Computed values

[DFT (r2SCAN)] Cu2MgS4Sn (I-42m): energy above the convex hull = 19 meV atom⁻¹, crystal binding energy relative to isolated atoms = 3.80 eV per atom, theoretical density = 4.01 g/cm3, spin-orbit-corrected formation energy per atom = -0.730 eV per atom